Computed values

DFT (PBEsol) gives tetragonal Ba1 In2 La1 (space group P4/mmm) an enthalpy of formation of -0.47 eV/atom.

SevenNet-0 (machine-learned potential) predicts that orthorhombic Ag8 In1 Sn3 (space group Imm2) has an enthalpy of formation of -0.03 eV/atom.

hybrid DFT (HSE06) gives trigonal Al6 Lu2 Pd1 (space group P-3m1) (remark: doubtful: it includes the strain energy of another functional's geometry) an enthalpy of formation of -0.58 eV/atom.

DFT (LDA) predicts that monoclinic Ca5 Mg1 S1 Se5 (space group Cm) has an enthalpy of formation of -2.00 eV/atom.

hybrid DFT (HSE06) gives tetragonal Al2 Pt5 Y1 (space group I4/mmm) an enthalpy of formation of -1.26 eV/atom.

RPA@r2SCAN gives cubic Hf1 In1 Pd2 (space group Fm-3m) an enthalpy of formation of -0.75 eV/atom.

hybrid DFT (HSE06) predicts that tetragonal Ru2 Si4 Ti1 V1 (space group P4/mmm) has an enthalpy of formation of -0.51 eV/atom.

optB86b-vdW gives trigonal Al2 Ni3 Pd1 Zr2 (space group P3m1) an enthalpy of formation of -0.68 eV/atom.

AM05 predicts that orthorhombic Ag2 Ge1 S3 (space group Cmc21) (remark: doubtful: it includes the strain energy of another functional's geometry) has an enthalpy of formation of -0.18 eV/atom. Experimentally, Ag2 Ge1 S3 (Cmc21) has a formation enthalpy of -198 kJ/mol (298 K, EMF).

PET-MAD-S 1.6 (machine-learned potential) gives trigonal C1 N1 Nb2 V2 (space group P3m1) an enthalpy of formation of -0.73 eV/atom.

optPBE-vdW gives tetragonal Cd1 Cl2 Fr1 I1 (space group P4/mmm) an enthalpy of formation of -1.50 eV/atom.

DFT (r2SCAN) gives monoclinic Be1 Cd2 Mg1 Se1 Te3 (space group Cm) an enthalpy of formation of -0.69 eV/atom.